First-principles data

| Crystal | Theory | Result |
|---|---|---|
| Ga0.875Al0.125Sb/AlSb0.875As0.125 heterojunction (substrate: Ga0.875Al0.125Sb(001)) | HSE06 + SOC | conduction band discontinuity ΔE_c (positive if higher in AlSb0.875As0.125) 0.342 eV; valence band discontinuity ΔE_v (positive if higher in Ga0.875Al0.125Sb) 0.445 eV; calculated E_g(Ga0.875Al0.125Sb) 0.711 eV; calculated E_g(AlSb0.875As0.125) 1.499 eV |
| GaSb0.875As0.125/Ga0.375Al0.625Sb heterojunction (substrate: GaSb(001)) | HSE06 + SOC | conduction band discontinuity ΔE_c (positive if higher in Ga0.375Al0.625Sb) 0.605 eV; valence band discontinuity ΔE_v (positive if higher in GaSb0.875As0.125) 0.259 eV; calculated E_g(GaSb0.875As0.125) 0.438 eV; calculated E_g(Ga0.375Al0.625Sb) 1.302 eV |
| Zn0.625Mg0.375O/ZnO heterojunction (substrate: In0.0625Ga0.9375N(0001)) | HSE06 + SOC | conduction band discontinuity ΔE_c (positive if higher in ZnO) -0.518 eV; calculated E_g(Zn0.625Mg0.375O) 3.339 eV; calculated E_g(ZnO) 2.467 eV |
| GaAs/In0.0625Al0.9375As0.4375P0.5625 on GaAs(001) | HSE06 + SOC | conduction band discontinuity ΔE_c (positive if higher in In0.0625Al0.9375As0.4375P0.5625) -0.101 eV; valence band discontinuity ΔE_v (positive if higher in GaAs) 0.729 eV; calculated E_g(GaAs) 1.304 eV; calculated E_g(In0.0625Al0.9375As0.4375P0.5625) 1.932 eV |